First-principles data

Si(110), with one H on each top Si atom, etch step (*Si)(*SiH)SiF2 + F2(g) → (*Si)SiF3 + *SiHF (F2 breaking the Si-Si chain bond; once the site has reacted with 1 HF), 1.25 nm² cell by r2SCAN+rVV10 (remark: the molecule's second half may instead land elsewhere or escape) => shorter of the two new Si-F bond lengths in the product 1.59 Å, Si-F bond length formed in the reaction, product geometry, longer of two 1.61 Å